First-principles data

ωB97M-V//ωB97X-D3(BJ) predicts that the protolytic elimination of HCl from MoOClI₃ + HI to form MoOI₄ in the gas phase (remark: this method missed its lab check on transition metals' reaction enthalpies) has a reaction enthalpy at 298 K of 5.2 kJ/mol, a Gibbs energy of reaction at 100 °C and 1 bar of 7.3 kJ/mol, a Gibbs energy of reaction at 200 °C and 1 bar of 8.4 kJ/mol, a Gibbs energy of reaction at 300 °C and 1 bar of 9.7 kJ/mol and a Gibbs energy of reaction at 400 °C and 1 bar of 11.1 kJ/mol.

PBE0-D3(BJ)//ωB97X-D3(BJ) predicts that the bimolecular gas-phase exchange Sn(CH₃)Cl + Al(CH₃)₃ → Sn(CH₃)₂ + Al(CH₃)₂Cl (remark: not checked against measurements) has a reaction enthalpy at 298 K of -6.9 kJ/mol.

PW6B95-D3(BJ)//ωB97X-D3(BJ) gives the gas-phase silylation reaction ReCl₅ + SiH₂Cl₂ → Re(SiHCl₂)Cl₄ + HCl (remark: not checked against measurements; strong spin-orbit coupling is left out; an atom bridges the metal and another atom in the product) a reaction enthalpy at 298 K of 29.2 kJ/mol.

CCSD(T)//ωB97X-D3(BJ) gives Pt(CH₃)₂(CO)₂ + CH₄ → PtH(CH₃)₃(CO)₂ (gas phase, oxidative addition) (remark: the same calculation in ωB97M-V missed its lab check on transition metals' reaction enthalpies; the path may end in a higher isomer of the product) a reaction enthalpy at 298 K of 129.4 kJ/mol.

r2SCAN-D4//ωB97X-D3(BJ) predicts that the protolytic elimination of HCl from WO₂Cl₂ + HBr to form WO₂BrCl in the gas phase (remark: the same calculation in ωB97M-V missed its lab check on transition metals' reaction enthalpies) has a reaction enthalpy at 298 K of -1.2 kJ/mol.

PW6B95-D3(BJ)//ωB97X-D3(BJ) predicts that the gas-phase abstraction Si(CH3)3(N(CH3)2) + Br → Si(CH3)3(N(CH2)(CH3)) + HBr has a reaction enthalpy at 298 K of 10.0 kJ/mol.

r2SCAN-D4//ωB97X-D3(BJ) gives IrH(CO)₃ + CH₃CH₂I → IrH(C₂H₅)I(CO)₃ (gas phase, oxidative addition) (remark: the same calculation in ωB97M-V missed its lab check on transition metals' reaction enthalpies) a reaction enthalpy at 298 K of -109.4 kJ/mol.

ωB97M-V//ωB97X-D3(BJ) gives RhCl₃ + Cl₂ → RhCl₅ (gas phase, oxidative addition) (remark: this method missed its lab check on transition metals' reaction enthalpies; a ground state's spin is unsure; the path may end in a higher isomer of the product) a reaction enthalpy at 298 K of -5.4 kJ/mol, a Gibbs energy of reaction at 100 °C and 1 bar of 46.3 kJ/mol, a Gibbs energy of reaction at 200 °C and 1 bar of 60.0 kJ/mol, a Gibbs energy of reaction at 300 °C and 1 bar of 73.5 kJ/mol and a Gibbs energy of reaction at 400 °C and 1 bar of 86.9 kJ/mol.

PBE0-D3(BJ)//ωB97X-D3(BJ) gives the protolytic cleavage of a ligand from ReCl₅ by (CH₃)₂NNH₂ yielding Re(CH₃N(CH₃)NH)Cl₄ and HCl in the gas phase (remark: the same calculation in ωB97M-V missed its lab check on transition metals' reaction enthalpies; strong spin-orbit coupling is left out) a reaction enthalpy at 298 K of -71.2 kJ/mol.

ωB97M-V//ωB97X-D3(BJ) (ωB97X-V for some structures) gives the gas-phase protolysis Ru(Me-amd)2(CO)2 + HN(CH3)2 → Ru(N(CH3)2)(Me-amd)(CO)2 + HMe-amd (HMe-amd: N,N'-dimethylacetamidine, Me-amd: N,N'-dimethylacetamidinate) (remark: this method missed its lab check on transition metals' reaction enthalpies) a reaction enthalpy at 298 K of 116.3 kJ/mol, a Gibbs energy of reaction at 100 °C and 1 bar of 108.5 kJ/mol, a Gibbs energy of reaction at 200 °C and 1 bar of 104.8 kJ/mol, a Gibbs energy of reaction at 300 °C and 1 bar of 100.9 kJ/mol and a Gibbs energy of reaction at 400 °C and 1 bar of 96.6 kJ/mol.

PBE0-D3(BJ)//ωB97X-D3(BJ) predicts that the gas-phase silylation reaction Ga(CH₃)₃ + Si₂Cl₆ → Ga(SiCl₃)(CH₃)₂ + SiCl₃CH₃ (remark: not checked against measurements) has a reaction enthalpy at 298 K of -56.8 kJ/mol.